Formula  Space group  System  Theory  Remark  Result
cubic SrVO3  Pm-3m  O 1s core level, reference: IrO2, in space group 136  DFT-r2SCAN  -  binding energy from the Fermi level 529.16 eV; binding energy shift -0.84 eV; initial state part of the shift -1.18 eV; screening part of the shift 0.33 eV
Heusler AlMnPd₂  Fm3̄m  Pd 3d level, reference: palladium, in space group 225  DFT-r2SCAN  -  binding energy from the Fermi level 336.71 eV; binding energy shift 1.63 eV; initial state part of the shift 1.02 eV; screening part of the shift 0.61 eV
AuSnY₂  Amm2  Au 4f level, reference: gold, in space group 225  DFT-r2SCAN  -  binding energy from the Fermi level 84.77 eV; binding energy shift 0.77 eV; initial state part of the shift 0.82 eV; screening part of the shift -0.05 eV
PSbTi₂  P6₃/mmc  Ti 2p level, reference: titanium, in space group 194  DFT-r2SCAN  -  binding energy from the Fermi level 454.14 eV; binding energy shift 0.34 eV; initial state part of the shift 0.42 eV; screening part of the shift -0.07 eV
B2 AlIr  -  Ir 4f7/2 level  DFT-HSE06  -  binding energy from the Fermi level 60.54 eV
Ti3Se4  C2/m  Se 3d core level, reference: 2H-NbSe2, in space group 194  DFT-r2SCAN  -  binding energy from the Fermi level 54.15 eV; binding energy shift 1.05 eV; initial state part of the shift 0.86 eV; screening part of the shift 0.19 eV
Chevrel-phase Mo₆S₈Y  -  Y 3d level, reference: yttrium, in space group 194  DFT-r2SCAN  -  binding energy from the Fermi level 157.54 eV; binding energy shift 1.74 eV; initial state part of the shift 1.18 eV; screening part of the shift 0.56 eV
NiAs-type aluminum arsenide  -  As 3d level, reference: arsenic, in space group 166  DFT-r2SCAN  -  binding energy from the Fermi level 40.02 eV; binding energy shift -1.68 eV; initial state part of the shift -1.68 eV; screening part of the shift -0.01 eV
Cu₇Mn  Fm3̄m  Cu 2p level, reference: copper, in space group 225  DFT-r2SCAN  -  binding energy from the Fermi level 932.93 eV; binding energy shift 0.23 eV; initial state part of the shift 0.21 eV; screening part of the shift 0.02 eV
HfLa₃Sb₅  P6₃/mcm  Hf 4f level, reference: hafnium, in space group 194  DFT-r2SCAN  -  binding energy from the Fermi level 14.89 eV; binding energy shift 0.69 eV; initial state part of the shift 0.67 eV; screening part of the shift 0.02 eV
L12 Mn3Ge  Pm-3m  Mn 2p core level, reference: ferromagnetic MnP, in space group 62  DFT-r2SCAN  -  binding energy from the Fermi level 638.43 eV; binding energy shift -0.27 eV; initial state part of the shift -0.56 eV; screening part of the shift 0.30 eV
Al₂Ge₂Sr  P3̄m1  Sr 3d5/2 level  DFT-HSE06  The crystal has few states at the Fermi level, so the lifted electron may raise that level in the supercell, and the energy with it. In r2SCAN such crystals' lines lay up to 0.8 eV above those with the electron taken out  binding energy from the Fermi level 132.51 eV
B2 CoFe  -  Co 2p level, reference: CoTe2, in space group 164  DFT-r2SCAN  -  binding energy from the Fermi level 779.06 eV; binding energy shift 1.00 eV; initial state part of the shift 1.08 eV; screening part of the shift -0.08 eV
Cr5Al8  R3m  Al 2p core level, reference: aluminium, in space group 225  DFT-r2SCAN  -  binding energy from the Fermi level 72.42 eV; binding energy shift -0.28 eV; initial state part of the shift -0.43 eV; screening part of the shift 0.15 eV
ThRhAl  P-62m  Al 2p core level, reference: aluminium, in space group 225  DFT-r2SCAN  -  binding energy from the Fermi level 71.85 eV; binding energy shift -0.85 eV; initial state part of the shift -0.91 eV; screening part of the shift 0.07 eV
chalcopyrite cadmium tin arsenide  I4̄2d  As 3d level, reference: arsenic, in space group 166  DFT-r2SCAN  -  binding energy from the Fermi level 40.28 eV; binding energy shift -1.42 eV; initial state part of the shift -1.40 eV; screening part of the shift -0.01 eV
IrIn3  P42/mnm  Ir 4f7/2 core level  DFT-HSE06  -  binding energy from the Fermi level 59.74 eV
N₈Ti₇W  Fm3̄m  W 4f level, reference: tungsten, in space group 229  DFT-r2SCAN  -  binding energy from the Fermi level 32.22 eV; binding energy shift 0.82 eV; initial state part of the shift 1.22 eV; screening part of the shift -0.40 eV
NbPt₂  Immm  Nb 3d level, reference: niobium, in space group 229  DFT-r2SCAN  -  binding energy from the Fermi level 203.55 eV; binding energy shift 1.25 eV; initial state part of the shift 1.28 eV; screening part of the shift -0.04 eV
SrCaRu2Si4  Pm  Si 2p core level, reference: silicon, in space group 227  DFT-r2SCAN  -  binding energy from the Fermi level 98.67 eV; binding energy shift -0.12 eV; initial state part of the shift 0.20 eV; screening part of the shift -0.32 eV
S₄SbSc₆  Cmcm  Sc 2p level, reference: scandium, in space group 194  DFT-r2SCAN  -  binding energy from the Fermi level 398.94 eV; binding energy shift 0.64 eV; initial state part of the shift 0.77 eV; screening part of the shift -0.13 eV
trinickel phosphide  I4̄  Ni 2p level, reference: NiAl, in space group 221  DFT-r2SCAN  -  binding energy from the Fermi level 852.54 eV; binding energy shift -0.26 eV; initial state part of the shift -0.09 eV; screening part of the shift -0.17 eV
NiGe  C2/m  Ge 3d core level, reference: germanium, in space group 227  DFT-r2SCAN  -  binding energy from the Fermi level 29.20 eV; binding energy shift -0.16 eV; initial state part of the shift 0.23 eV; screening part of the shift -0.40 eV
B2 ScAl  Pm-3m  Al 2p3/2 core level  DFT-HSE06  -  binding energy from the Fermi level 72.66 eV
nickel monophosphide  Cmc2₁  P 2p level, reference: CoP, in space group 62  DFT-r2SCAN  -  binding energy from the Fermi level 129.18 eV; binding energy shift -0.32 eV; initial state part of the shift -0.20 eV; screening part of the shift -0.11 eV
PtTe2  P-3m1  Te 3d core level, reference: NiTe2, in space group 164  DFT-r2SCAN  -  binding energy from the Fermi level 573.05 eV; binding energy shift 0.43 eV; initial state part of the shift 0.35 eV; screening part of the shift 0.08 eV
C₂GeTi₃  P6₃/mmc  C 1s level, reference: graphite, in space group 194  DFT-r2SCAN  -  binding energy from the Fermi level 281.89 eV; binding energy shift -2.51 eV; initial state part of the shift -1.26 eV; screening part of the shift -1.25 eV
tricopper silicide  Pmm2  Si 2p level, reference: silicon, in space group 227  DFT-r2SCAN  -  binding energy from the Fermi level 99.72 eV; binding energy shift 0.93 eV; initial state part of the shift 1.45 eV; screening part of the shift -0.52 eV
Y2BiO2  I4/mmm  Bi 4f core level, reference: bismuth, in space group 166  DFT-r2SCAN  -  binding energy from the Fermi level 156.04 eV; binding energy shift -0.96 eV; initial state part of the shift -0.62 eV; screening part of the shift -0.34 eV
Pt2In3  P-3m1  Pt 4f core level, reference: platinum, in space group 225  DFT-r2SCAN  -  binding energy from the Fermi level 71.93 eV; binding energy shift 0.86 eV; initial state part of the shift 0.08 eV; screening part of the shift 0.78 eV
V3S  P42/nbc  S 2p core level, reference: 2H-TaS2, in space group 194  DFT-r2SCAN  -  binding energy from the Fermi level 164.04 eV; binding energy shift 3.23 eV; initial state part of the shift 3.00 eV; screening part of the shift 0.23 eV
Ni₉P₅Sr  P6₃/mmc  Sr 3d level, reference: strontium, in space group 225  DFT-r2SCAN  -  binding energy from the Fermi level 133.37 eV; binding energy shift -0.83 eV; initial state part of the shift -1.25 eV; screening part of the shift 0.42 eV